Simulation summary

According to harmonic transition-state theory on rev-vdW-DF2, the Ir(111) surface step NH3(a) → NH2(a) + H(a) (1.9 MeCp/nm² preadsorbed) (1.61 nm² cell) (remark: this method missed its lab check on clean surfaces' barriers; any barrier to entering the layer is left out) has a log10 of the reaction probability per collision from the gas (300 °C, if the layer doesn't block it) of -3.9.
According to harmonic transition-state theory on r2SCAN+rVV10//rev-vdW-DF2, the surface reaction H2O_ad → OH_ad + H_ad on Al-terminated RuAl(100) in the presence of 20.5 coadsorbed O per nm² (1.07 nm² cell) (remark: the same calculation in rev-vdW-DF2 missed its lab check on clean surfaces' barriers; the layer has a lower arrangement that the search missed; the barrier may be too high, as the path starts above the reactants' lowest state; the surface itself rearranges; the layer rearranges into a higher form than its reference, and a lower one may exist; may include a further rebuilding of the surface) has a log10 of the reaction probability per collision from the gas (300 °C, if the layer doesn't block it) of -9.6.